Relaxed structures from a DFT study of these cases:
- interstitial C in Al3Zr (I4/mmm)
- interstitial C next to a vacancy of Zr in Al3Zr (I4/mmm)
- interstitial C next to a vacancy of Al in Al3Zr (I4/mmm)
- off-center C on Al's site in Al3Zr (I4/mmm)

They can include metastable forms and reference structures, such as a clean host or a free molecule. Learned potentials proposed many of the starting structures, and made any amorphous part.

A periodic cell (Al149CZr50), relaxed in r2SCAN:
200
Lattice="10.0055 -10.0055 -8.6106 10.0055 10.0055 8.6106 -10.0055 -10.0055 8.6106" pbc="T T T"
Al 7.985 -11.993 -6.388
Al 7.985 -8.018 -6.388
Al 5.986 -12.005 -4.296
Al 7.968 -10.005 -4.268
Al 5.986 -8.006 -4.296
Al 10.008 -7.971 -4.257
Al 7.998 -5.998 -4.299
Al 12.011 -5.992 -4.295
Al 6.001 -6.002 -2.163
Al 10.006 -5.995 -2.153
Al 14.012 -5.997 -2.155
Al 5.994 -10.005 -2.148
Zr 3.994 -12.011 -2.04
Zr 3.994 -8 -2.04
Zr 8.001 -8.001 -2.03
Zr 4.004 -4.003 -2.048
Zr 8.004 -3.997 -2.043
Zr 12.009 -3.995 -2.043
Al 1.993 -16.061 0
Al 0.004 -14.03 0
Al 3.988 -14.015 0
Al 1.995 -12.01 0
Al 5.995 -12.012 0
Al -0.002 -10.005 0
Al 3.99 -10.005 0
Al 8.002 -10.005 0
Al 1.995 -8.001 0
Al 5.995 -7.999 0
Al 10.007 -8.002 0
Al 0.004 -5.981 0
Al 3.988 -5.996 0
Al 8.002 -5.997 0
Al 12.017 -5.992 0
Al 6.001 -3.999 0
Al 10.007 -3.989 0
Al 14.023 -3.972 0
Al 1.993 -3.95 0
Al 3.994 -2.004 0
Al 8.001 -1.997 0
Al 12.01 -1.993 0
Al 16.104 -1.945 0
C 0.001 0 0
Al 2.032 0 0
Al 5.99 0 0
Al 10.005 0 0
Al 14.055 0 0
Zr -0.008 -16.036 2.047
Zr 0 -12.013 2.044
Zr 3.994 -12.011 2.04
Zr 0 -7.998 2.044
Zr 3.994 -8 2.04
Zr 8.001 -8.001 2.03
Zr -0.008 -3.975 2.047
Zr 4.004 -4.003 2.048
Zr 8.004 -3.997 2.043
Zr 12.009 -3.995 2.043
Zr 8 0 2.046
Zr 12.013 0 2.044
Al 5.994 -10.005 2.148
Al 14.017 -1.994 2.147
Zr 3.996 0 2.059
Zr 16.006 0 2.079
Al 14.017 1.994 2.147
Al -1.999 -14.015 2.158
Al 1.994 -14.02 2.156
Al -1.997 -10.005 2.163
Al 1.997 -10.005 2.168
Al -1.999 -5.996 2.158
Al 1.994 -5.991 2.156
Al 6.001 -6.002 2.163
Al 10.006 -5.995 2.153
Al 14.012 -5.997 2.155
Al 2.018 -2.014 2.208
Al 6 -2 2.16
Al 10.006 -1.996 2.162
Zr 0.027 0 2.155
Al 2.018 2.014 2.208
Al 6 2 2.16
Al 10.006 1.996 2.162
Al -4 -14.009 4.303
Al -0.001 -14.008 4.308
Al 4.001 -14.005 4.308
Al -2 -12.007 4.304
Al 2 -12.006 4.305
Al 5.986 -12.005 4.296
Al -3.998 -10.005 4.298
Al -0.001 -10.005 4.304
Al 3.999 -10.005 4.304
Al 7.968 -10.005 4.268
Al -2 -8.004 4.304
Al 2 -8.004 4.305
Al 5.986 -8.006 4.296
Al 10.008 -7.971 4.257
Al -4 -6.002 4.303
Al -0.001 -6.003 4.308
Al 4.001 -6.006 4.308
Al 7.998 -5.998 4.299
Al 12.011 -5.992 4.295
Al -2.007 -4.007 4.312
Al 2.006 -4.013 4.316
Al 6.005 -4.004 4.308
Al 10.004 -4.002 4.302
Al 14.007 -4 4.303
Al 4.015 -2.007 4.318
Al 8.005 -2.001 4.307
Al 12.005 -2.001 4.306
Al 6.008 0 4.313
Al 10.005 0 4.307
Al 14.004 0 4.307
Al 4.015 2.007 4.318
Al 8.005 2.001 4.307
Al 12.005 2.001 4.306
Al 6.005 4.004 4.308
Al 10.004 4.002 4.302
Al 14.007 4 4.303
Al 0.003 -2.035 4.354
Al 2.04 0 4.352
Al 0.001 -12.001 6.449
Al 7.985 -11.993 6.388
Al 0.001 -8.01 6.449
Al 7.985 -8.018 6.388
Al -4.004 -4.004 6.447
Al -0.001 0 6.448
Al 8.009 0 6.448
Al 12.002 0 6.443
Al -4.005 -12.005 6.45
Al 4.011 -12 6.464
Zr 6 -10.005 6.531
Al -4.005 -8.006 6.45
Al 4.011 -8.011 6.464
Al 0 -4.01 6.458
Al 4.007 -4.009 6.455
Al 8.007 -4.009 6.452
Al 11.999 -4.014 6.455
Al 4.01 0 6.461
Al 8.007 4.009 6.452
Al 11.999 4.014 6.455
Zr -6.009 -10.005 6.552
Zr -2.006 -10.005 6.564
Zr 2.007 -10.005 6.567
Zr -6.002 -6.003 6.563
Zr -2.002 -6.009 6.568
Zr 2.003 -6.01 6.568
Zr 6.003 -6.005 6.564
Zr 9.997 -6.03 6.563
Zr -2.005 -2.004 6.581
Zr 2.006 -2.006 6.578
Zr 6.008 -2.003 6.567
Zr 10.005 -2.008 6.567
Zr 2.006 2.006 6.578
Zr 6.008 2.003 6.567
Zr 10.005 2.008 6.567
Zr 6.003 6.005 6.564
Zr 9.997 6.03 6.563
Al 6.098 -8.061 8.611
Al -6.012 -8.001 8.611
Al -2.005 -8.009 8.611
Al 2.005 -8.013 8.611
Al 9.858 -8.044 8.611
Al -4.004 -6.007 8.611
Al 0.002 -6.016 8.611
Al 4.017 -6.034 8.611
Al 7.986 -5.984 8.611
Al -2.004 -4.009 8.611
Al 2.012 -4.013 8.611
Al 5.998 -4.004 8.611
Al 0.002 -2.003 8.611
Al 4.009 -2 8.611
Al 8.007 -2.011 8.611
Al 2.002 0 8.611
Al 6.017 0 8.611
Al 4.009 2 8.611
Al 8.007 2.011 8.611
Al 5.998 4.004 8.611
Al 7.986 5.984 8.611
Al 9.858 8.044 8.611
Zr -2.005 -2.004 10.641
Zr 2.006 -2.006 10.643
Zr 2.006 2.006 10.643
Zr -6.002 -6.003 10.659
Zr -2.002 -6.009 10.653
Zr 2.003 -6.01 10.653
Zr 6.003 -6.005 10.657
Zr 6.008 -2.003 10.654
Zr 6.008 2.003 10.654
Zr 6.003 6.005 10.657
Al -4.004 -4.004 10.774
Al 0 -4.01 10.763
Al 4.007 -4.009 10.766
Al -0.001 0 10.773
Al 4.01 0 10.76
Al -2.007 -4.007 12.909
Al 2.006 -4.013 12.905
Al 0.003 -2.035 12.867
Al 4.015 -2.007 12.904
Al 2.04 0 12.869
Al 4.015 2.007 12.904
Al 2.018 -2.014 15.013
Al 2.018 2.014 15.013
Zr 0.027 0 15.066

A periodic cell (Al149CZr50), relaxed in r2SCAN:
200
Lattice="10.0055 -10.0055 -8.6106 10.0055 10.0055 8.6106 -10.0055 -10.0055 8.6106" pbc="T T T"
Al 8.002 -12.007 -6.448
Al 8.006 -8.006 -6.449
Al 12.005 -8.002 -6.445
Al 6.002 -12.007 -4.308
Al 8.004 -10.007 -4.309
Al 6.002 -8.005 -4.305
Al 10.008 -8.007 -4.306
Al 8.01 -6.01 -4.304
Al 12.006 -6.005 -4.304
Al 6.002 -14.005 -2.166
Al 6.002 -10.008 -2.166
Al 10.007 -6.005 -2.162
Al 6.013 -6.013 -2.144
Zr 4.003 -16.004 -2.044
Zr 3.999 -12.007 -2.047
Zr 4.003 -8.009 -2.044
Zr 8.011 -8.012 -2.043
Zr 4.035 -4.033 -2.011
Zr 8.01 -4.004 -2.041
Zr 12.005 -4.003 -2.045
Zr 16.002 -3.997 -2.043
Al -0.009 -17.994 0.011
Al 2.001 -15.999 0.002
Al -0.001 -14.004 0.001
Al 3.999 -14.006 0
Al 1.999 -12.007 -0.001
Al 5.997 -12.007 -0.005
Al -0.001 -10.009 0.001
Al 3.999 -10.007 0
Al 8.004 -10.008 -0.001
Al 2.001 -8.014 0.002
Al 6.004 -8.008 0.003
Al 10.007 -8.014 0.004
Al -0.009 -6.019 0.011
Al 4.013 -6.012 0.006
Al 8.006 -6.006 0.003
Al 12.007 -6.006 0.001
Al 2.002 -4.009 -0.01
Al 6.013 -4.012 0.008
Al 10.008 -4.004 0.003
Al 14.005 -4.006 -0.001
Al 4.005 -2.001 -0.01
Al 8.015 -2.001 0.005
Al 12.005 -2.001 0.001
Al 16.011 -2.001 -0.007
Al 6.013 0.01 0.008
Al 10.008 0.002 0.003
Zr -0.002 -16.006 2.045
Zr 3.999 -16.007 2.046
Zr -0.006 -12.007 2.047
Zr 3.998 -12.007 2.044
Zr 7.98 -12.007 2.022
Zr -0.002 -8.007 2.045
Zr 3.999 -8.006 2.046
Zr 7.998 -7.998 2.039
Zr 0.003 -3.997 2.029
Zr 3.999 -3.999 2.037
Zr 8.008 -4.004 2.047
Zr 12.006 -4.009 2.045
Zr 16.006 -4.002 2.04
Zr 0.003 -0.006 2.029
Zr 3.999 -0.003 2.037
Zr 8.008 0.002 2.047
Zr 12.006 0.007 2.045
Zr 16.006 0 2.04
Al -2.003 -14.007 2.165
Al 1.999 -14.005 2.163
Al -2.003 -10.006 2.165
Al 1.999 -10.008 2.162
Al 6.001 -10.004 2.171
Al 9.98 -10.025 2.157
Al -2 -6.002 2.162
Al 1.999 -6.006 2.166
Al 6.003 -6.005 2.169
Al 10.006 -6.011 2.168
Al 2 -2.001 2.157
Al 6.007 -2.001 2.163
Al 10.009 -2.001 2.163
Al 14.005 -2.001 2.159
Al 6.003 2.003 2.169
Al 10.006 2.009 2.168
Al 14.004 2.008 2.165
Al -3.998 -14.031 4.312
Al -0.003 -14.007 4.307
Al 4.002 -14.005 4.307
Al -2.011 -12.007 4.312
Al 1.998 -12.007 4.307
Al 6.019 -12.007 4.298
Al -3.998 -9.982 4.312
Al -0.003 -10.006 4.307
Al 4.002 -10.008 4.307
Al 8.041 -10.031 4.303
Al -1.995 -7.998 4.307
Al 2.001 -8.003 4.306
Al 6.018 -8.02 4.307
Al 9.979 -8.025 4.318
Al -4.003 -6.002 4.305
Al 0.003 -6.001 4.304
Al 4.004 -6.008 4.304
Al 8.001 -6.001 4.307
Al 12.003 -6.022 4.309
Al -2.002 -4 4.301
Al 2.002 -4.001 4.299
Al 6.004 -4 4.304
Al 10.006 -4.007 4.306
Al 14.006 -4.006 4.304
Al 0.002 -2.001 4.3
Al 4.001 -2.001 4.3
Al 8.005 -2.001 4.305
Al 12.005 -2.001 4.304
Al 2.002 -0.001 4.299
Al 6.004 -0.003 4.304
Al 10.006 0.005 4.306
Al 14.006 0.004 4.304
Al 4.004 2.005 4.304
Al 8.001 1.999 4.307
Al 12.003 2.019 4.309
Al 6.018 4.017 4.307
Al 9.979 4.023 4.318
Al 14.015 4.021 4.31
Al 4.001 -12.007 6.447
Al 0.002 -8.002 6.449
Al 4.003 -8.006 6.444
Al 0.003 -3.997 6.446
Al 3.998 -3.998 6.446
Al 8.004 -4 6.446
Al 0.003 -0.005 6.446
Al 3.998 -0.004 6.446
Al 8.004 -0.002 6.446
Al 4.003 4.003 6.444
Al -3.997 -12.007 6.487
Al 0.001 -12.007 6.452
Al -3.993 -7.995 6.467
Al 7.991 -7.996 6.455
Al 12.006 -4.001 6.45
Al 12.006 -0.001 6.45
Al 7.991 3.994 6.455
Al 12.01 3.998 6.474
Zr -5.97 -9.974 6.6
Zr -1.995 -10.004 6.569
Zr 2 -10.005 6.565
Zr 5.997 -10.011 6.568
Zr 9.983 -9.949 6.611
Zr -1.995 -5.995 6.568
Zr 2.001 -6.003 6.564
Zr 5.996 -5.996 6.567
Zr 10.004 -5.998 6.568
Zr -2.003 -2.001 6.562
Zr 1.998 -2.001 6.556
Zr 6.005 -2.001 6.563
Zr 10.006 -2.001 6.563
Zr 2.001 2.001 6.564
Zr 5.996 1.993 6.567
Zr 10.004 1.996 6.568
Zr 9.983 5.946 6.611
Al -8.004 -9.999 8.601
Al 3.999 -10.001 8.61
Al 7.997 -10.001 8.606
Al -5.992 -7.996 8.617
Al -1.999 -8.001 8.613
Al 2.001 -8.002 8.611
Al 5.998 -8.003 8.608
Al -4.002 -6 8.613
Al 0.001 -5.993 8.614
Al 3.999 -6.003 8.609
Al 8.002 -5.998 8.61
Al -2.002 -3.999 8.61
Al 2 -3.997 8.597
Al 6.005 -4 8.608
Al 0.004 -2.001 8.612
Al 3.998 -2.001 8.599
Al 8.006 -2.001 8.608
Al 2 -0.005 8.597
Al 6.005 -0.002 8.608
Al 3.999 2.001 8.609
Al 8.002 1.996 8.61
Al 5.998 4.001 8.608
Al 7.997 5.999 8.606
Al 9.995 8.004 8.579
Zr -2.007 -6.01 10.65
Zr 1.994 -5.981 10.661
Zr 6.009 -6.008 10.655
Al 4.021 -4.017 10.734
Zr 2.023 -2.001 10.725
Zr 5.999 -2.001 10.658
Al 4.021 0.015 10.734
Zr 1.994 1.979 10.661
Zr 6.009 2.006 10.655
Al -4.004 -4.004 10.782
Al -0.026 -3.983 10.768
Al 3.999 3.995 10.776
Al -1.964 -3.977 12.913
Al 1.944 -4.031 12.927
C 2.024 -2.001 12.941
Al 4.113 -2.001 12.938
Al 1.944 0.028 12.927
Al 4.01 1.982 12.921
Al -1.959 -2.001 14.962
Al 1.97 -2.001 14.953
Al 2.005 2.005 15.085

A periodic cell (Al149CZr50), relaxed in r2SCAN:
200
Lattice="10.0055 -10.0055 -8.6106 10.0055 10.0055 8.6106 -10.0055 -10.0055 8.6106" pbc="T T T"
Al 8.012 -8.016 -6.455
Al 5.997 -12.007 -4.31
Al 8.005 -10.012 -4.303
Al 6.007 -8.011 -4.305
Al 10.005 -8.012 -4.301
Al 8.012 -6.012 -4.3
Al 11.999 -6.012 -4.3
Al 5.994 -14.006 -2.166
Al 5.994 -10.007 -2.166
Al 6.007 -6.007 -2.154
Zr 3.987 -12.007 -2.056
Al 10.005 -6.012 -2.149
Zr 3.999 -16.008 -2.047
Zr 7.999 -12.007 -2.025
Zr 3.999 -8.005 -2.047
Zr 8.003 -8.01 -2.04
Zr 4.02 -4.001 -2.036
Zr 8.01 -4.007 -2.04
Zr 12.001 -4.007 -2.04
Zr 15.991 -4.001 -2.036
Al 1.994 -16.014 -0.004
Al 0 -14.011 -0.001
Al 3.981 -14.014 -0.002
Al 1.99 -12.007 -0.004
Al 5.943 -12.007 -0.035
Al 0 -10.002 -0.001
Al 3.981 -9.999 -0.002
Al 7.958 -9.999 -0.004
Al 10.005 -8.055 0.013
Al 1.994 -7.999 -0.004
Al 5.992 -7.996 0.005
Al 4.002 -5.999 -0.002
Al 8.007 -6.015 0.006
Al 12.004 -6.015 0.006
Al 1.999 -3.994 -0.015
Al 6.011 -4.008 0.005
Al 10.005 -4.007 0.001
Al 14 -4.008 0.005
Al 4.002 -2.001 -0.005
Al 8.01 -2.001 0.003
Al 12.001 -2.001 0.003
Al 16.009 -2.001 -0.005
Al 6.011 0.006 0.005
Al 14 0.006 0.005
Zr 0 -16.019 2.046
Zr 3.979 -16.026 2.044
Zr 0 -12.007 2.047
Zr 3.985 -12.007 2.044
Zr 7.857 -12.007 2.027
Zr 0 -7.995 2.046
Zr 3.979 -7.987 2.044
Zr 8.001 -8.025 2.048
Zr 0 -3.991 2.038
Zr 4.001 -3.998 2.042
Zr 8.009 -4.01 2.045
Zr 12.002 -4.01 2.045
Zr 16.01 -3.998 2.042
Zr 0 -0.011 2.038
Zr 4.001 -0.004 2.042
Zr 8.009 0.008 2.045
Zr 12.002 0.008 2.045
Zr 16.01 -0.004 2.042
Al -1.989 -14.014 2.164
Al 1.989 -14.014 2.164
Al 5.941 -14.05 2.161
Al -1.989 -9.999 2.164
Al 1.989 -9.999 2.164
Al 5.941 -9.963 2.161
Al -1.993 -5.992 2.156
Al 1.993 -5.992 2.156
Al 6.002 -6.004 2.163
Al 10.005 -6.029 2.16
Al -2.001 -2.001 2.151
Al 2.001 -2.001 2.151
Al 6.008 -2.001 2.16
Al 10.005 -2.001 2.16
Al 14.003 -2.001 2.16
Al 1.993 1.989 2.156
Al 6.002 2.002 2.163
Al 10.005 2.027 2.16
Al 14.009 2.002 2.163
Al -3.979 -14.016 4.31
Al 0 -14.013 4.31
Al 3.979 -14.016 4.31
Al -1.994 -12.007 4.309
Al 1.994 -12.007 4.309
Al 5.962 -12.007 4.313
Al -3.979 -9.997 4.31
Al 0 -10.001 4.31
Al 3.979 -9.997 4.31
Al 7.929 -9.998 4.341
Al -1.994 -7.995 4.31
Al 1.994 -7.995 4.31
Al 5.993 -8.001 4.307
Al 10.005 -8.01 4.329
Al -3.998 -5.996 4.306
Al 0 -5.996 4.31
Al 3.998 -5.996 4.306
Al 8.002 -6.011 4.303
Al 12.009 -6.011 4.303
Al -2.001 -3.996 4.307
Al 2.001 -3.996 4.307
Al 6.009 -4.004 4.3
Al 10.005 -4.011 4.302
Al 14.002 -4.004 4.3
Al 0 -2.001 4.313
Al 4.009 -2.001 4.3
Al 8.01 -2.001 4.301
Al 12.001 -2.001 4.301
Al 2.001 -0.006 4.307
Al 6.009 0.001 4.3
Al 10.005 0.009 4.302
Al 14.002 0.001 4.3
Al 3.998 1.994 4.306
Al 8.002 2.009 4.303
Al 12.009 2.009 4.303
Al 5.993 3.999 4.307
Al 10.005 4.008 4.329
Al 14.018 3.999 4.307
Al 4.011 -4.001 6.444
Al 8.011 -4.006 6.444
Al 12 -4.006 6.444
Al 4.011 -0.002 6.444
Al 8.011 0.004 6.444
Al 12 0.004 6.444
Al -3.989 -12.007 6.453
Al 0 -12.007 6.453
Al 3.989 -12.007 6.453
Al -3.998 -8.001 6.457
Al 0 -7.995 6.462
Al 3.998 -8.001 6.457
Al 7.995 -8.008 6.453
Al 0 -4.003 6.468
Al 0 0.001 6.468
Al 3.998 3.999 6.457
Al 7.995 4.006 6.453
Al 12.016 4.006 6.453
Zr -5.986 -10.007 6.575
Zr -1.996 -10.001 6.571
Zr 1.996 -10.001 6.571
Zr 5.986 -10.007 6.575
Zr 10.005 -9.991 6.551
Zr -2.002 -5.998 6.571
Zr 2.002 -5.998 6.571
Zr 6.006 -6.002 6.564
Zr 10.005 -6.009 6.562
Zr 2.007 -2.001 6.585
Zr 6.018 -2.001 6.554
Zr 10.005 -2.001 6.559
Zr 2.002 1.996 6.571
Zr 6.006 2 6.564
Zr 10.005 2.007 6.562
Zr 10.005 5.988 6.551
Al -8.007 -10.014 8.596
Al 0 -10 8.612
Al 8.007 -10.014 8.596
Al -6.004 -8.009 8.609
Al -1.999 -7.993 8.617
Al 1.999 -7.993 8.617
Al 6.004 -8.009 8.609
Al 10.005 -8.012 8.606
Al -4.014 -6.012 8.616
Al 0 -5.953 8.623
Al 4.014 -6.012 8.616
Al 8.012 -6.008 8.607
Al -2.047 -4.008 8.606
Al 2.047 -4.008 8.606
Al 6.025 -4.009 8.608
Al 0 -2.001 8.638
Al 4.062 -2.001 8.576
Al 8.016 -2.001 8.607
Al 2.047 0.006 8.606
Al 6.025 0.007 8.608
Al 4.014 2.01 8.616
Al 8.012 2.006 8.607
Al 6.004 4.006 8.609
Al 10.005 4.01 8.606
Al 8.007 6.012 8.596
Al 10.005 8.004 8.571
Zr 2.148 -2.001 10.638
Zr -2.004 -5.983 10.659
Zr 2.004 -5.983 10.659
Zr 6.026 -6.021 10.655
C 0 -2.001 10.683
Zr 6.02 -2.001 10.654
Zr 2.004 1.981 10.659
Zr 6.026 2.018 10.655
Al 4.065 -4.044 10.772
Al 4.065 0.042 10.772
Al 4.004 4.001 10.774
Al 0 -3.945 11.07
Al 0 -0.057 11.07
Al 4.044 -2.001 12.923
Al 4.013 2.005 12.918
Al -2.076 -4.009 12.951
Al 2.076 -4.009 12.951
Al 2.076 0.007 12.951
Al -1.982 -2.001 14.947
Al 1.982 -2.001 14.947
Al 2.011 1.998 15.064

A periodic cell (Al149CZr50), relaxed in r2SCAN:
200
Lattice="10.0055 -10.0055 -8.6106 10.0055 10.0055 8.6106 -10.0055 -10.0055 8.6106" pbc="T T T"
Al 8.004 -8.007 -6.418
Al 5.99 -12.007 -4.278
Al 8.004 -9.992 -4.278
Al 5.995 -7.996 -4.296
Al 10.013 -7.996 -4.296
Al 8.004 -5.998 -4.303
Al 12.019 -5.995 -4.304
Al 5.997 -9.999 -2.154
Al 5.996 -5.995 -2.162
Al 10.013 -5.995 -2.162
Zr 3.996 -12.007 -2.038
Zr 3.991 -7.993 -2.046
Zr 8.004 -7.998 -2.038
Zr 3.984 -3.993 -2.046
Zr 8.004 -3.998 -2.046
Zr 12.025 -3.993 -2.046
Al 1.991 -16.026 -0.003
Al 3.993 -14.015 -0.003
Al 1.995 -12.007 -0.001
Al 5.998 -12.007 -0.004
Al 3.993 -9.998 -0.003
Al 8.004 -10 -0.004
Al 1.991 -7.987 -0.003
Al 5.996 -7.996 -0.003
Al 10.013 -7.996 -0.003
Al 3.985 -5.993 -0.003
Al 8.004 -5.997 -0.001
Al 12.023 -5.993 -0.003
Al 1.964 -3.989 -0.014
Al 5.997 -3.999 -0.002
Al 10.012 -3.999 -0.002
Al 14.045 -3.989 -0.014
Al 3.99 -2.001 0
Al 8.004 -2.001 -0.001
Al 12.019 -2.001 0
Al 5.997 -0.003 -0.002
Al 10.012 -0.003 -0.002
Al 16.119 -2.001 0.07
Al 18.01 -0.111 0.07
Zr -0.002 -16.017 2.043
Zr 0 -12.007 2.044
Zr 3.998 -12.007 2.039
Zr -0.002 -7.997 2.043
Zr 3.999 -8.001 2.041
Zr 8.004 -8 2.039
Zr 3.994 -4 2.043
Zr 8.004 -4.002 2.044
Zr 12.014 -4 2.043
Zr 3.994 -0.002 2.043
Zr 8.004 0 2.044
Zr 12.014 -0.002 2.043
Zr 0.004 -4.006 2.073
Zr 0.004 0.004 2.073
Zr 16.005 0.004 2.073
Al -2.001 -14.011 2.157
Al 1.999 -14.012 2.161
Al -2.001 -10.003 2.157
Al 1.999 -10.002 2.161
Al 6.001 -10.003 2.152
Al -2.001 -6.001 2.193
Al 2.002 -6.004 2.152
Al 5.999 -6.001 2.161
Al 10.009 -6.001 2.161
Al 1.998 -2.001 2.193
Al 6 -2.001 2.157
Al 10.008 -2.001 2.157
Al 14.01 -2.001 2.193
Al 2.002 2.002 2.152
Al 5.999 1.999 2.161
Al 10.009 1.999 2.161
Al 14.007 2.002 2.152
Al -2.001 -2.001 2.282
Al -4.005 -14.007 4.304
Al 0.003 -14.007 4.304
Al 4.018 -14.003 4.303
Al -2.001 -12.007 4.304
Al 2.008 -12.007 4.303
Al 6.009 -12.007 4.267
Al -4.005 -10.006 4.304
Al 0.003 -10.006 4.304
Al 4.018 -10.01 4.303
Al 8.004 -10.011 4.267
Al -2.001 -8.009 4.308
Al 2.013 -8.013 4.307
Al 6.008 -8.02 4.303
Al 10.001 -8.02 4.303
Al -4.01 -6.012 4.314
Al 0.008 -6.012 4.314
Al 4.01 -6.015 4.307
Al 8.004 -6.011 4.303
Al 11.998 -6.015 4.307
Al -2.001 -4.015 4.332
Al 2.01 -4.01 4.314
Al 6.004 -4.005 4.304
Al 10.005 -4.005 4.304
Al 13.999 -4.01 4.314
Al 0.013 -2.001 4.332
Al 4.007 -2.001 4.308
Al 8.004 -2.001 4.304
Al 12.001 -2.001 4.308
Al 2.01 0.008 4.314
Al 6.004 0.003 4.304
Al 10.005 0.003 4.304
Al 13.999 0.008 4.314
Al 4.01 2.013 4.307
Al 8.004 2.008 4.303
Al 11.998 2.013 4.307
Al 6.008 4.018 4.303
Al 10.001 4.018 4.303
Al 13.996 4.01 4.307
Al -4.009 -12.007 6.446
Al 0.006 -12.007 6.446
Al 4.033 -12.007 6.436
Al -4.01 -8.012 6.449
Al 0.007 -8.012 6.449
Al 8.004 -8.035 6.436
Al 4.01 -4.01 6.449
Al 8.004 -4.009 6.446
Al 11.999 -4.01 6.449
Al 4.01 0.007 6.449
Al 8.004 0.006 6.446
Al 11.999 0.007 6.449
Al 8.004 4.033 6.436
Al 4.038 -8.04 6.458
Al -4.009 -4.009 6.456
Al 0.007 -4.009 6.456
Al 0.007 0.007 6.456
Al 4.038 4.038 6.458
Al 11.971 4.038 6.458
Zr 6.116 -10.118 6.568
Zr -6.021 -10.014 6.564
Zr -2.001 -10.009 6.564
Zr 2.019 -10.014 6.564
Zr -6.015 -6.015 6.565
Zr -2.001 -6.009 6.572
Zr 2.013 -6.015 6.565
Zr 6.012 -6.021 6.564
Zr 9.996 -6.021 6.564
Zr -2.001 -2.001 6.575
Zr 2.007 -2.001 6.572
Zr 6.007 -2.001 6.564
Zr 10.002 -2.001 6.564
Zr 2.013 2.013 6.565
Zr 6.012 2.019 6.564
Zr 9.996 2.019 6.564
Zr 6.116 6.116 6.568
Zr 9.893 6.116 6.568
C 8.004 8.004 7.485
Al -8.042 -10.019 8.597
Al 4.04 -10.019 8.597
Al -6.02 -8.015 8.607
Al -2.001 -8.011 8.609
Al 2.018 -8.015 8.607
Al 6.017 -8.042 8.597
Al 9.992 -8.042 8.597
Al -4.01 -6.012 8.608
Al 0.008 -6.012 8.608
Al 4.013 -6.02 8.607
Al 8.004 -6.016 8.61
Al -2.001 -4.008 8.607
Al 2.01 -4.01 8.608
Al 6.007 -4.009 8.609
Al 10.002 -4.009 8.609
Al 0.005 -2.001 8.607
Al 4.009 -2.001 8.609
Al 8.004 -2.001 8.61
Al 2.01 0.008 8.608
Al 6.007 0.007 8.609
Al 10.002 0.007 8.609
Al 4.013 2.018 8.607
Al 8.004 2.014 8.61
Al 6.017 4.04 8.597
Al 9.992 4.04 8.597
Al 8.004 6.114 8.681
Al 9.895 8.004 8.681
Zr -2.001 -6.007 10.65
Zr -2.001 -2.001 10.635
Zr 2.005 -2.001 10.65
Zr -6.006 -6.006 10.652
Zr 2.004 -6.006 10.652
Zr 6.006 -6.011 10.653
Zr 6.004 -2.001 10.654
Zr 2.004 2.004 10.652
Zr 6.006 2.009 10.653
Zr 6 6 10.684
Al -4.004 -4.004 10.762
Al 0.002 -4.004 10.762
Al 4.004 -4.006 10.771
Al 0.002 0.002 10.762
Al 4.004 0.004 10.771
Al 4.001 4.001 10.762
Al -2.001 -3.996 12.877
Al 1.986 -3.998 12.914
Al -0.006 -2.001 12.877
Al 3.995 -2.001 12.914
Al 1.986 -0.005 12.914
Al 3.99 1.993 12.918
Al 1.97 -2.001 15.047
Al 1.966 1.966 15.068
Zr -0.112 -0.112 15.178
